DFT results

1. ZrNiZnIn (F$\bar{4}$3m, No. 216): r2SCAN meta-GGA shear modulus of elasticity 48.1 GPa, modulus of elasticity 128 GPa, Poisson's ratio 0.33, ρ$_{calc}$ 8.34 g/cm³, bulk modulus 129 GPa, universal elastic anisotropy index 0.98
2. CrCoIr$_2$ (Pmmn, No. 59): r2SCAN meta-GGA atomic volume 13.0 Å³ per atom
3. Nb$_3$AuC$_2$ (P6$_3$/mmc, No. 194): r2SCAN meta-GGA ħω_p 3.67 eV, Fermi velocity v$_F$ (rms) 4.18 ×10⁵ m/s, interconnect figure of merit ρλ 16.0 ×10⁻¹⁶ Ω m², smallest principal plasma frequency 3.54 eV, max. plasma freq. 3.73 eV, product of resistivity and electron mean free path along the most favourable axis 15.3 ×10⁻¹⁶ Ω m²
4. Cs$_2$HfCl$_5$F (I4mm, No. 107): r2SCAN+SOC band gap E$_g$ including spin-orbit coupling (r2SCAN) 4.60 eV
5. Y6ZnGa2 (Immm): r2SCAN meta-GGA absorptive part of the interband relative permittivity at 0.5 eV 43, absorptive part of the interband relative permittivity at 0.75 eV 47, absorptive part of the interband relative permittivity at 1 eV 35, absorptive part of the interband relative permittivity at 1.25 eV 29, absorptive part of the interband relative permittivity at 1.5 eV 23, absorptive part of the interband relative permittivity at 2 eV 16
6. Rb$_4$AmO$_4$ (C2/m, No. 12): r2SCAN meta-GGA per-atom electron population of the occupied Rb(4p) states 5.9, normalized first moment of the occupied Rb 4p projected density of states about E$_F$ -12.26 eV, per-atom electron population of the occupied Am(6d) states 1.4, normalized first moment of the occupied Am 6d projected density of states about E$_F$ -3.28 eV, per-atom electron population of the occupied Am(5f) states 5.9, normalized first moment of the occupied Am 5f projected density of states about E$_F$ -1.63 eV
7. FrTl$_4$Br$_5$ (Immm, No. 71): r2SCAN+rVV10 shifted to the HSE06 gap direct absorption onset at α = 1 μm⁻¹ 3.37 eV, theoretical absorption edge offset above E$_g$ 0.10 eV, direct absorption onset at α = 10 μm⁻¹ 3.98 eV, direct optical absorption coefficient α at λ = 589 nm 0.00 per μm, ideal solar cell efficiency for a 0.5 μm thick absorber with direct absorption only 1.8 %
8. Ca3Pd2Ga2 (Pbcm): r2SCAN meta-GGA elastic modulus c$_{11}$ 88.9 GPa, elastic modulus c$_{12}$ 37.6 GPa, elastic modulus c$_{13}$ 44.4 GPa, elastic modulus c$_{22}$ 85.9 GPa, elastic modulus c$_{23}$ 48.8 GPa, elastic modulus c$_{33}$ 96.5 GPa
9. TaCr2 (Fd-3m): r2SCAN meta-GGA ħω_p 4.16 eV, Fermi velocity v$_F$ (rms) 3.24 ×10⁵ m/s, interconnect figure of merit ρλ 10.2 ×10⁻¹⁶ Ω m²
10. Cs$_2$AuI$_6$Br (I4/mmm, No. 139): r2SCAN+rVV10 atomic volume 43.2 Å³ per atom
11. orthorhombic AgSCN (Pnnm): r2SCAN meta-GGA shear modulus of elasticity 6.3 GPa, modulus of elasticity 17.1 GPa, Poisson's ratio 0.35, ρ$_{calc}$ 3.41 g/cm³, bulk modulus 17.1 GPa, universal elastic anisotropy index 1.8; vs lab value: AgSCN (C2/c): density = 4 g/cm³
12. ScNi8 (I4/mmm): r2SCAN meta-GGA per-atom electron population of the occupied Sc(3d) states 2.1, normalized first moment of the occupied Sc 3d projected density of states about E$_F$ -2.69 eV, per-atom electron population of the occupied Ni(3d) states 8.8, normalized first moment of the occupied Ni 3d projected density of states about E$_F$ -2.12 eV
13. BaBiIO6 (P312): r2SCAN meta-GGA average net Bader charge per Ba atom 1.71 e, average net Bader charge per Bi atom 1.98 e, average net Bader charge per I atom 3.61 e, average net Bader charge per O atom -1.22 e
14. La$_4$Bi$_2$SbP (P2/m, No. 10): r2SCAN+rVV10 La 5d partial density of states at the Fermi level per eV per La atom 0.079, La 4f partial density of states at the Fermi level per eV per La atom 0.020, Bi 6s partial density of states at the Fermi level per eV per Bi atom 0.00, Bi 6p partial density of states at the Fermi level per eV per Bi atom 0.094, Sb 5s partial density of states at the Fermi level per eV per Sb atom 0.00, Sb 5p partial density of states at the Fermi level per eV per Sb atom 0.058
15. C$_{16}$H$_{28}$N$_6$O$_{18}$P$_4$Zn$_2$ (P$\bar{1}$, No. 2): r2SCAN+rVV10 per-atom electron population of the occupied C(2p) states 2.7, occupied C 2p band centre relative to the VBM -5.36 eV, per-atom electron population of the occupied P(3p) states 1.3, occupied P 3p band centre relative to the VBM -5.30 eV, per-atom electron population of the occupied O(2p) states 5.0, occupied O 2p band centre relative to the VBM -3.01 eV
16. Er$_5$Ni$_2$Te$_2$ (Cmcm, No. 63): r2SCAN meta-GGA real part of the dielectric function at 633 nm 2.5, optical dielectric constant (imaginary part, 633 nm) 12